We ran r2SCAN+SOC on BaSr2AsN (P4/mmm, tetragonal) (remark: The undoped crystal's own electrons and holes change the coefficient by 10 μV/K or more up to 10¹⁹ per cm³ at 300 K, up to 10²⁰ at 600 K and up to 10²⁰ at 900 K, and the second set's often at heavier doping and lower temperature too. Those values, of which some even have their sign reversed, hang on the gap, and on giving electrons and holes the same relaxation time. r2SCAN usually makes a gap too narrow. HSE06 gives these bands a gap of 0.50 eV) and found that its intrinsic Seebeck coefficient along the a axis at 300 K is -162 μV K⁻¹, its intrinsic Seebeck coefficient along the a axis at 600 K is -183 μV K⁻¹, its intrinsic Seebeck coefficient along the a axis at 900 K is -187 μV K⁻¹, its Sc (undoped, 300 K) is -32 μV K⁻¹, its Sc (undoped, 600 K) is 17 μV K⁻¹ and its Sc (undoped, 900 K) is 50 μV K⁻¹.

When MoO3 (P4/nmm) is calculated with r2SCAN+SOC (remark: The undoped crystal's own electrons and holes change the coefficient by 10 μV/K or more up to 10²⁰ per cm³ at 300 K, up to 10²⁰ at 600 K and up to 10²¹ at 900 K, and the second set's often at heavier doping and lower temperature too. Those values, of which some even have their sign reversed, hang on the gap, and on giving electrons and holes the same relaxation time. r2SCAN usually makes a gap too narrow. HSE06 gives these bands a gap of 0.82 eV), the intrinsic Seebeck coefficient at 300 K is -190 μV K⁻¹, the intrinsic Seebeck coefficient at 600 K is -123 μV K⁻¹ and the intrinsic Seebeck coefficient at 900 K is -100 μV K⁻¹.

We ran r2SCAN+SOC on BaTaS3 (P6_3/mmc, hexagonal) (remark: The undoped crystal's own electrons and holes change the coefficient by 10 μV/K or more up to 10²¹ per cm³ at 300 K, up to 10²¹ at 600 K and up to 10²¹ at 900 K, and the second set's often at heavier doping and lower temperature too. Those values, of which some even have their sign reversed, hang on the overlap, and on giving electrons and holes the same relaxation time. r2SCAN can close a real gap) and found that its intrinsic Seebeck coefficient at 300 K is 0 μV K⁻¹, its intrinsic Seebeck coefficient at 600 K is 3 μV K⁻¹ and its intrinsic Seebeck coefficient at 900 K is 4 μV K⁻¹.

When Nb3S5 (P1) is calculated with HSE06+SOC, the 300 K undoped thermopower along the axis of third-highest σ is -45 μV K⁻¹, the 600 K undoped thermopower along the axis of third-highest σ is 11 μV K⁻¹ and the 900 K undoped thermopower along the axis of third-highest σ is 47 μV K⁻¹.

When Ba2Sr2P2O (I4/mmm) is calculated with r2SCAN+SOC (remark: The undoped crystal's own electrons and holes change the coefficient by 10 μV/K or more up to 10¹⁸ per cm³ at 900 K, and the second set's often at heavier doping and lower temperature too. Those values hang on the gap, and on giving electrons and holes the same relaxation time. r2SCAN usually makes a gap too narrow. HSE06 gives these bands a gap of 1.19 eV), the intrinsic Seebeck coefficient along the a axis at 600 K is -260 μV K⁻¹, the intrinsic Seebeck coefficient along the a axis at 900 K is -254 μV K⁻¹, the Sc (undoped, 600 K) is -226 μV K⁻¹ and the Sc (undoped, 900 K) is -161 μV K⁻¹.

We ran r2SCAN+SOC on β-AgGaO2 (remark: The undoped crystal's own electrons and holes change the coefficient by 10 μV/K or more up to 10¹⁹ per cm³ at 600 K and up to 10²⁰ at 900 K, and the second set's often at heavier doping and lower temperature too. Those values, of which some even have their sign reversed, hang on the gap, and on giving electrons and holes the same relaxation time. r2SCAN usually makes a gap too narrow. HSE06 gives these bands a gap of 1.78 eV; The holes are so heavy that they may hop rather than move in bands, which the calculation assumes) and found that its intrinsic Seebeck coefficient along the a axis at 600 K is -470 μV K⁻¹, its intrinsic Seebeck coefficient along the a axis at 900 K is -313 μV K⁻¹, its thermoelectric power of the undoped crystal parallel to the b axis at 600 K is -446 μV K⁻¹, its thermoelectric power of the undoped crystal parallel to the b axis at 900 K is -298 μV K⁻¹, its Sc (undoped, 600 K) is -462 μV K⁻¹ and its Sc (undoped, 900 K) is -306 μV K⁻¹.

When Ag2VO2(PO4) (C2/m, monoclinic) is calculated with r2SCAN+SOC (remark: The holes are so heavy that they may hop rather than move in bands, which the calculation assumes), the intrinsic Seebeck coefficient at 900 K is -440 μV K⁻¹.

When CaMg2As2 (P-3m1) is calculated with HSE06+SOC, the intrinsic Seebeck coefficient along the a axis at 900 K is -647 μV K⁻¹ and the Sc (undoped, 900 K) is 670 μV K⁻¹.